Computed values

Within r²SCAN, the (10-10) surface of HfZrSn (P-62m) (6.7 Å film) is found to have a mean nearest-neighbor separation of 2.927 angstrom, a distance between the top and bottom atomic planes of the slab of 4.960 angstrom and a smallest interatomic separation of 2.859 angstrom.